{"formula": "Ni5Y", "sg": "F-43m", "lab value": "Ni5Y (CaCu5 type, P6/mmm): density = 7.76 g/cm³ (X-ray density from lattice constants)", "xc": "DFT (PBE)", "density [g/cc]": 7.88, "decomposition energy (negative if stable) [meV/atom]": 120, "cohesive energy [eV/atom]": 4.87, "N(EF) [per eV per atom]": 1.57}
{"formula": "CdLiCsTe2", "sg": "I-4m2", "xc": "r2SCAN+rVV10", "atomic volume [Å³ per atom]": 33}
{"formula": "YbAuSb", "sg": "F-43m", "xc": "r2SCAN meta-GGA", "shear modulus of elasticity [GPa]": 26, "elastic modulus [GPa]": 69}
{"formula": "KLiWCl6", "sg": "Pmmm", "xc": "r2SCAN+rVV10", "net spin moment [μB/atom]": 0.0}